{"formula": "amorphous InGaZnO4", "case": "O atom (bonded to 2 Ga and 1 Zn; 2.91 Å from the defect) at an O vacancy (charge +2; the missing O was bonded to 1 In, 1 Ga and 2 Zn; nearest metals Zn at 1.9 Å, Ga at 2.4 Å, Zn at 2.5 Å, In at 2.6 Å and Ga at 3.4 Å)", "xc": "LAK on r2SCAN geometries", "remark": "such values missed their lab check; a learned potential made the glass; includes a lasting rearrangement of the glass", "¹⁷O quadrupolar coupling constant C_Q [MHz]": 5.31}